CuTe2I (P2_1/c, #14), +2.25% shear strain between [001] and [010] by r2SCAN meta-GGA => hole eff. mass (directional harmonic avg.) 0.793 m₀
In3AlP4 (P-43m, #215) by WC => hole eff. mass (directional harmonic avg.) 0.221 m₀
HfPtS2Se2 (P2/m, #10) by PBE+D3(BJ) => hole eff. mass (directional harmonic avg.) 0.508 m₀, VRH shear modulus G 21.77 GPa, polycrystalline Young's modulus (Hill) 54.85 GPa, polycrystalline Poisson's ratio ν (Hill average) 0.260
YScGaN3 (Imm2) by mBJ => hole eff. mass (directional harmonic avg.) 0.591 m₀
SnMgSiGeN4 (Cm), -1% biaxial strain in the (001) plane by mBJ (remark: doubtful) => hole eff. mass (directional harmonic avg.) 0.721 m₀
rock-salt LiBr (Fm-3m, #225) by DFT (PBEsol) (remark: doubtful) => hole eff. mass (directional harmonic avg.) 0.857 m₀
cubic K2TeCl6 (Fm-3m, #225), at 4 GPa by DFT (PBE) => hole eff. mass (directional harmonic avg.) 1.516 m₀
Li2TaNbO6 (R3, #146), +1% uniaxial strain along [0001] by DFT (PBE) => hole eff. mass (directional harmonic avg.) 1.843 m₀, elastic strain energy 0.598 meV/atom, longitudinal stress in uniaxial tension (+) or compression (−) 1.994 GPa
Ba3ZrTi2O9 (Pmm2, #25), at 3 GPa by DFT (PBE) (remark: doubtful) => hole eff. mass (directional harmonic avg.) 1.222 m₀
HfZrO4 (P4/nbm, #125), on the lattice of HfTiO4 by DFT (PBEsol) => hole eff. mass (directional harmonic avg.) 1.186 m₀
alpha-TiNBr (Pmmn) by WC (remark: doubtful) => hole eff. mass (directional harmonic avg.) 0.281 m₀
LaLu2ScO6 (P3m1, #156) by LDA (VWN) (remark: doubtful) => hole eff. mass (directional harmonic avg.) 1.384 m₀
BeHg3Zn2Se6 (Cm, #8), on the lattice of BeHg3Zn2S6 by DFT (PBEsol) (remark: doubtful: a control may not isolate what it is meant to, or may not be quite as described) => hole eff. mass (directional harmonic avg.) 0.136 m₀
CuBiBr2I2 (P2/m, #10) by LDA+U (remark: doubtful) => hole eff. mass (directional harmonic avg.) 0.808 m₀
Cs5RbBr6 (P-3m1, #164) by DFT (PBEsol) (remark: doubtful) => hole eff. mass (directional harmonic avg.) 1.474 m₀
SnGe5N8 (R-3m, #166), -2.4% biaxial strain in the (11-20) plane, other dimensions held by PBE+D3(BJ) (remark: doubtful) => hole eff. mass (directional harmonic avg.) 0.994 m₀